First-principles data

Mn3B4 (space group Immm, no. 71) by r²SCAN, Reuss's bound at 300 K → bulk modulus in the Reuss approximation at T = 300 K from the r2SCAN meta-GGA 220.2 GPa
CaCu2Au3 (space group P6/mmm, no. 191) by GGA-PBEsol → formation enthalpy -0.32 eV atom⁻¹
BiZnAlSe4 (space group P4/nnc, no. 126), wavelength: 355, thickness: 2000, diameter: 80, bias: 5, gap: HSE06, bands: semilocal by HSE06, with r²SCAN's spin-orbit correction → theoretical photodiode band gap 0.84 eV
SrNiH3 (11-20) surface (space group P6_3/mmc, no. 194), nonmagnetic calculation by r²SCAN → electron work function 2.65 eV
Na2CuAl3Se6 (space group C2/c, no. 15) by r²SCAN → bulk modulus 37 GPa
Li2MnF6 (space group R3, no. 146) by r²SCAN+U → bulk modulus 42 GPa
Ba4Al6WO16 (space group I-4m2, no. 119) by r²SCAN → volume 16.8 Å3/atom
CsBa2Pd2Si15 (space group F-43m, no. 216) by r²SCAN → bulk modulus 76 GPa
ZrSnTe3 (space group C2/m, no. 12) by HSE06 → net magnetization 0.00 μB per atom
BeCdZn2P4 (10-1) surface (space group Pc, no. 7) by r²SCAN → γ_surf 0.56 J/m²
Cs2Hg2ZnSnSb4 (space group P3m1, no. 156) by HSE06 → formation enthalpy -0.25 eV atom⁻¹
BiMgO3 (space group R3, no. 146) by r²SCAN → volume 12.6 Å3/atom
rock-salt YN (space group Fm-3m) by HSE06 → highest zone-centre vibrational wavenumber from HSE06, excluding the LO shift 199 1/cm, IR intensity of the strongest mode (HSE06) 4093 km/mol per formula unit, ΣI_IR/V (all modes, HSE06) 140.68 km/mol per Å³, fraction of the total IR intensity in the strongest line (HSE06) 100 %, HSE06 frequency of the most intense IR mode 199 1/cm
K2Na2SrFe3P4O16 (space group P2_1/c, no. 14) by a learned potential, harmonic, on a structure that the potential relaxed and DFT didn't → lowest zone-center optical phonon frequency (MLIP, imaginary shown as negative) 44 1/cm, highest Γ-point phonon frequency without LO-TO splitting (machine-learning potential) 1175 1/cm, lowest vibrational wavenumber among modes that double the unit cell (machine-learned force field, negative when imaginary) 42 1/cm, largest imaginary phonon frequency from a machine-learning potential (given as negative, 0 if none) 0 1/cm, maximum phonon frequency (machine-learning potential) 1182 1/cm, mean phonon frequency ⟨ω⟩ (MLIP) 427 1/cm
Si3N4 (space group P2/m, no. 10) by HSE06 → theoretical lowest direct bandgap 5.03 eV; vs measured: Si3N4 (c (cubic), Fd-3m): band gap = 4.8 eV
CsBiS2 (space group C2/c, no. 15) by HSE06 → theoretical bandgap 2.67 eV; vs measured: CsBiS2 (γ): band gap = 1.1 eV